Computed values

At the PBEsol ΔSCF on r2SCAN geometries level, the point defect Cl_O in corundum (aluminum oxide) (charge +1, atom: Al with 5 O at 1.77 to 2.05 Å and 1 Cl at 2.26 Å, 2.3 Å from the defect) (remark: such values missed their lab check, which had only other elements) shows an Al 2p BE shift vs. pristine crystal of 0.63 eV. According to r2SCAN ΔSCF, a nearest-neighbor V_N–H_i pair in aluminum nitride (charge 0, atom: Al with 1 H at 1.64 Å and 3 N at 1.89 to 1.91 Å, 1.6 Å from the defect) (remark: such values missed their lab check, which had only other elements) has an Al 2p BE shift vs. pristine crystal of 0.11 eV, an initial-state Al 2p binding-energy shift with respect to the pristine crystal of 0.42 eV and a ΔEB(Al 2p) due to final-state effects (vs. the pristine host) of -0.31 eV.